Simulation summary

* ordered BeGe0.5Si0.5As2 [I-4, no. 82]: r2SCAN meta-GGA hole effective mass (harmonic mean over directions) 0.219 m₀
* ordered Mg0.5Cd0.5SnO2 [Pmm2, no. 25]: r2SCAN+D3(BJ) hole effective mass (harmonic mean over directions) 0.769 m₀, median photon energy of the optical transitions 3.111 eV
* AuCuK2Se2 [C2/m, no. 12], biaxially strained by +1.5% in the (010) plane: DFT (PBEsol) (remark: doubtful) hole effective mass (harmonic mean over directions) 0.384 m₀
* KCO2H [Cmcm, no. 63], biaxially strained by -1% in the (100) plane: DFT (PBEsol) hole effective mass (harmonic mean over directions) 2.357 m₀, median photon energy of the optical transitions 11.95 eV, elastic strain energy 0.466 meV/atom, mean in-plane stress (negative in compression) -0.333 GPa
* C6H10Br2N2Pt [P21/c, no. 14]: r2SCAN+D3(BJ) hole effective mass (harmonic mean over directions) 4.495 m₀
* KTaO3 [Pm-3m], +2% biaxial strain in the (110) plane: GLLB-SC (remark: doubtful) hole effective mass (harmonic mean over directions) 1.731 m₀
* carbon diselenide [Pa-3, no. 205], at 0.5 gigapascals: r2SCAN+rVV10 hole effective mass (harmonic mean over directions) 1.044 m₀
* ordered In0.5Ga0.5S0.5Te0.5 [Ima2, no. 46], at 4.5 gigapascals: LAK hole effective mass (harmonic mean over directions) 0.261 m₀